Relaxed structures from a DFT study of interstitial S at the 1/2⟨111⟩ edge dislocation in Nb (Im-3m)

They can include metastable forms and reference structures, such as a clean host or a free molecule. Learned potentials proposed many of the starting structures, and made any amorphous part.

The defect in the perfect supercell (Nb216S), relaxed in PBEsol with the first 30 atoms held:
217
Lattice="22.6749 0 0 11.3375 20.8283 4.0084 0 0 8.0168" pbc="T T T"
Nb 14.172 0 0
Nb 13.227 2.314 1.336
Nb 13.227 6.943 1.336
Nb 12.282 0 2.672
Nb 12.282 13.886 2.672
Nb 15.117 13.886 2.672
Nb 14.172 11.571 4.008
Nb 19.841 16.2 4.008
Nb 31.178 16.2 4.008
Nb 13.227 0 5.345
Nb 13.227 4.629 5.345
Nb 13.227 9.257 5.345
Nb 10.393 13.886 5.345
Nb 13.227 13.886 5.345
Nb 16.061 13.886 5.345
Nb 21.73 18.514 5.345
Nb 24.565 18.514 5.345
Nb 27.399 18.514 5.345
Nb 12.282 11.571 6.681
Nb 17.951 16.2 6.681
Nb 29.288 16.2 6.681
Nb 11.338 13.886 8.017
Nb 14.172 13.886 8.017
Nb 22.675 18.514 8.017
Nb 25.509 18.514 8.017
Nb 13.227 11.571 9.353
Nb 18.896 16.2 9.353
Nb 30.233 16.2 9.353
Nb 23.62 18.514 10.689
Nb 26.454 18.514 10.689
Nb 10.406 2.31 1.334
Nb 16.05 2.309 1.337
Nb 18.874 2.306 1.346
Nb 4.753 6.925 1.343
Nb 16.049 6.937 1.339
Nb 18.868 6.943 1.346
Nb 1.882 2.176 1.416
Nb 4.833 2.18 1.412
Nb 7.62 2.278 1.353
Nb 21.694 2.277 1.368
Nb 24.579 6.982 1.373
Nb 20.733 9.295 2.626
Nb 23.602 9.331 2.643
Nb 26.465 9.251 2.64
Nb 20.764 0.001 2.684
Nb 6.662 4.612 2.693
Nb 9.467 4.634 2.676
Nb 12.287 4.631 2.67
Nb 15.106 4.624 2.671
Nb 17.931 4.616 2.677
Nb 20.77 4.618 2.669
Nb 23.621 4.599 2.658
Nb 6.628 9.255 2.653
Nb 9.459 9.263 2.668
Nb 12.286 9.259 2.672
Nb 15.101 9.258 2.672
Nb 17.907 9.27 2.665
Nb 3.847 4.577 2.804
Nb 22.609 6.992 3.869
Nb 2.853 2.24 4.032
Nb 8.548 2.302 4.014
Nb 11.354 2.313 4.008
Nb 14.168 2.313 4.008
Nb 16.996 2.309 4.011
Nb 19.826 2.316 4.024
Nb 22.666 2.319 4.035
Nb 11.349 6.948 4.008
Nb 14.168 6.94 4.01
Nb 16.988 6.937 4.003
Nb 5.685 6.953 4.006
Nb 8.524 6.956 4
Nb 19.794 6.959 3.983
Nb 25.511 6.971 4.016
Nb 8.516 11.574 4.002
Nb 11.344 11.576 4.006
Nb 16.987 11.589 3.998
Nb 19.816 11.604 3.98
Nb 22.666 11.635 3.958
Nb 25.529 11.595 3.981
Nb 28.365 11.57 3.994
Nb 11.328 16.194 4.012
Nb 14.162 16.189 4.014
Nb 17.003 16.189 4.013
Nb 22.682 16.209 4
Nb 25.519 16.205 4.003
Nb 28.349 16.198 4.008
Nb 14.173 20.762 4.041
Nb 17.045 20.757 4.035
Nb 19.873 20.801 4.015
Nb 22.687 20.822 4.01
Nb 28.334 20.823 4.012
Nb 31.159 20.824 4.015
Nb 33.988 20.812 4.015
Nb 5.723 2.276 4.051
Nb 7.588 4.628 5.331
Nb 10.406 4.635 5.34
Nb 16.056 4.62 5.345
Nb 18.886 4.617 5.342
Nb 21.702 4.645 5.332
Nb 24.552 4.588 5.303
Nb 7.58 9.265 5.332
Nb 10.404 9.263 5.343
Nb 16.049 9.262 5.346
Nb 18.836 9.293 5.325
Nb 27.437 9.293 5.308
Nb 21.623 9.39 5.264
Nb 24.574 9.395 5.259
Nb 7.567 13.889 5.34
Nb 18.887 13.905 5.327
Nb 21.731 13.924 5.319
Nb 24.579 13.912 5.333
Nb 27.415 13.888 5.335
Nb 30.224 18.511 5.349
Nb 21.709 0.003 5.36
Nb 4.76 4.597 5.362
Nb 10.377 18.511 5.353
Nb 13.212 18.488 5.354
Nb 16.061 18.475 5.369
Nb 18.905 18.495 5.362
Nb 23.266 7.372 6.425
Nb 23.619 11.637 6.644
Nb 3.844 2.164 6.668
Nb 6.669 2.269 6.687
Nb 9.473 2.303 6.673
Nb 12.287 2.314 6.68
Nb 15.108 2.311 6.681
Nb 17.939 2.303 6.682
Nb 20.773 2.321 6.7
Nb 23.616 2.279 6.71
Nb 12.285 6.945 6.682
Nb 15.11 6.937 6.684
Nb 17.922 6.948 6.676
Nb 3.83 6.976 6.65
Nb 6.664 6.957 6.663
Nb 9.457 6.953 6.674
Nb 20.635 6.979 6.658
Nb 6.633 11.575 6.672
Nb 9.457 11.577 6.677
Nb 15.105 11.578 6.679
Nb 17.919 11.599 6.673
Nb 20.747 11.642 6.652
Nb 26.478 11.587 6.671
Nb 9.442 16.201 6.681
Nb 12.273 16.194 6.686
Nb 15.11 16.191 6.689
Nb 20.789 16.21 6.676
Nb 23.629 16.211 6.675
Nb 26.464 16.206 6.677
Nb 12.263 20.804 6.705
Nb 15.126 20.764 6.728
Nb 17.977 20.796 6.707
Nb 20.805 20.811 6.691
Nb 26.447 20.824 6.683
Nb 29.275 20.826 6.686
S 24.565 5.786 7.346
Nb 5.82 4.592 8.035
Nb 8.534 4.623 8.018
Nb 11.345 4.635 8.013
Nb 14.17 4.627 8.015
Nb 16.997 4.618 8.021
Nb 19.791 4.613 8.03
Nb 22.626 4.594 8.041
Nb 5.682 9.249 7.993
Nb 8.515 9.268 8.013
Nb 11.346 9.26 8.016
Nb 14.168 9.257 8.017
Nb 16.982 9.269 8.023
Nb 19.787 9.302 8.007
Nb 25.514 9.292 7.982
Nb 22.611 9.406 8.025
Nb 8.506 13.887 8.014
Nb 16.998 13.897 8.013
Nb 19.837 13.904 7.995
Nb 22.691 13.914 7.99
Nb 25.532 13.903 8.007
Nb 28.356 13.888 8.011
Nb 11.321 18.508 8.027
Nb 14.158 18.5 8.034
Nb 17.011 18.49 8.04
Nb 19.848 18.505 8.028
Nb 28.34 18.512 8.019
Nb 31.169 18.514 8.021
Nb 3.189 4.199 8.265
Nb 21.696 6.974 9.329
Nb 7.57 11.575 9.345
Nb 16.043 11.581 9.348
Nb 18.863 11.594 9.336
Nb 21.715 11.622 9.313
Nb 24.589 11.593 9.317
Nb 27.42 11.568 9.334
Nb 21.739 16.203 9.346
Nb 24.575 16.205 9.349
Nb 7.569 6.954 9.351
Nb 10.399 6.952 9.351
Nb 10.398 11.576 9.35
Nb 10.383 16.198 9.353
Nb 13.216 16.194 9.357
Nb 16.053 16.197 9.36
Nb 27.408 16.201 9.353
Nb 13.203 20.806 9.385
Nb 16.077 20.777 9.39
Nb 18.93 20.805 9.368
Nb 21.749 20.819 9.358
Nb 27.394 20.824 9.355
Nb 30.222 20.825 9.359
Nb 9.451 13.888 10.686
Nb 17.944 13.895 10.678
Nb 20.781 13.91 10.665
Nb 23.633 13.899 10.671
Nb 26.47 13.891 10.678
Nb 29.297 13.885 10.684
Nb 12.259 18.496 10.697
Nb 15.101 18.485 10.714
Nb 17.954 18.496 10.71
Nb 20.794 18.503 10.693
Nb 29.285 18.513 10.691
Nb 32.11 18.511 10.694
